First-principles data

## monoclinic InNbO4 (indium niobate) (P2/c, monoclinic), Pd substitutional on In, on 1 of 4 sublattice sites
PBEsol+DMFT results
maximum long-time d-shell magnetic moment in the paramagnetic phase: 0.732 μ_B
largest unscreened (instantaneous) d-shell local moment: 1.183 μ_B

## Mn2Co4Ga2C, (101) film, about 8 Å thick (on the ordered crystal's own axes), with Rh for the outermost Co
PBEsol+DMFT results
maximum long-time d-shell magnetic moment in the paramagnetic phase: 3.495 μ_B
largest unscreened (instantaneous) d-shell local moment: 3.669 μ_B

## Sc2Ni6Si (P-3m1), (0001) surface, 5.3 Å film
PBEsol+DMFT results
maximum long-time d-shell magnetic moment in the paramagnetic phase: 0.057 μ_B
largest unscreened (instantaneous) d-shell local moment: 0.981 μ_B
quasiparticle mass enhancement factor m*/mb: 1.263

## cubic TaRuCoZn (F-43m, cubic), (110) surface, slab thickness = 4.2 Å
PBEsol+DMFT results
maximum long-time d-shell magnetic moment in the paramagnetic phase: 0.279 μ_B
largest unscreened (instantaneous) d-shell local moment: 1.468 μ_B
quasiparticle mass enhancement factor m*/mb: 1.342

## orthorhombic NiP2 (nickel diphosphide) (Pnnm, orthorhombic), Cu substitutional on Ni, on 1 of 8 sublattice sites
PBEsol+DMFT results
maximum long-time d-shell magnetic moment in the paramagnetic phase: 0.060 μ_B
largest unscreened (instantaneous) d-shell local moment: 1.041 μ_B

## orthorhombic CoB (cobalt monoboride) (Pnma, orthorhombic)
PBEsol+DMFT results
maximum long-time d-shell magnetic moment in the paramagnetic phase: 0.000 μ_B
largest unscreened (instantaneous) d-shell local moment: 1.404 μ_B
quasiparticle mass enhancement factor m*/mb: 1.286

## tetragonal Fe5Co4 (I4/mmm, tetragonal), (110) surface, slab thickness = 5.9 Å
PBEsol+DMFT results
maximum long-time d-shell magnetic moment in the paramagnetic phase: 2.498 μ_B
largest unscreened (instantaneous) d-shell local moment: 2.736 μ_B

## trigonal V2W4CN5 (P3m1, trigonal), S substitutional on N (site 5 of 5), 5% S doping
PBEsol+DMFT results
maximum long-time d-shell magnetic moment in the paramagnetic phase: 0.116 μ_B
largest unscreened (instantaneous) d-shell local moment: 1.712 μ_B

## Ti3Zn (Pm-3m)
PBEsol+DMFT results
maximum long-time d-shell magnetic moment in the paramagnetic phase: 0.265 μ_B
largest unscreened (instantaneous) d-shell local moment: 1.720 μ_B
quasiparticle mass enhancement factor m*/mb: 1.288

## tetragonal Hf3Mn2Pd (P4/mmm, tetragonal), (110) surface, slab thickness = 6.7 Å
PBEsol+DMFT results
maximum long-time d-shell magnetic moment in the paramagnetic phase: 1.984 μ_B
largest unscreened (instantaneous) d-shell local moment: 2.672 μ_B
quasiparticle mass enhancement factor m*/mb: 2.626

## orthorhombic Fe6Ni8AlGa (Cmmm, orthorhombic)
PBEsol+DMFT results
maximum long-time d-shell magnetic moment in the paramagnetic phase: 2.124 μ_B
largest unscreened (instantaneous) d-shell local moment: 2.517 μ_B

## tetragonal V2Pt9Au (P4/mmm, tetragonal)
PBEsol+DMFT results
maximum long-time d-shell magnetic moment in the paramagnetic phase: 0.792 μ_B
largest unscreened (instantaneous) d-shell local moment: 1.994 μ_B